Computed values

Experiment gives TiTe2 (P-3m1) a density of 6.28 g/cm³. Within r2SCAN+D4, 1T-TiTe2 in P-3m1 is found to have a ρ of 6.06 g/cm³, an energy relative to the most stable decomposition products of -35 meV/atom and a density of states at the Fermi energy of 0.41 per eV per atom. When GeSe (orthorhombic, Pnma) is measured, the band gap is 1.16 eV. Within G0W0@r2SCAN, GeSe in #63 is found to have an onset of fast impact ionization (II) by conduction electrons in one-shot GW of 3.7 eV, a calculated G₀W₀ bandgap Eg entering the impact ionisation rates of 0.81 eV, an onset of fast hole impact ionization (II) in one-shot GW of 3.8 eV and a G0W0 electron lifetime at 15 eV above the CBM of 0.44 fs. Within Boltzmann equation in r2SCAN+U, with Ra's mass set to 40.1, Cu2RaO3 in #65 (temperature: 300, mass of: Ra, mass: 40.1) (remark: without scattering by spins) is found to have a b-axis lattice thermal conductivity κl at room temperature from Boltzmann transport theory in r2SCAN+U, with one element assigned a different mass of 9.65 W/mK and a phonon thermal conductivity in the c direction at room temperature from the BTE with r2SCAN+U force constants and an artificial mass for one element of 3.87 W/mK. Within r2SCANh, of the electrons alone, at long wavelengths, double perovskite TaScCa2O6 is found to have a refractive index anisotropy (Δn) of 0.016 and a refraction index of 2.022.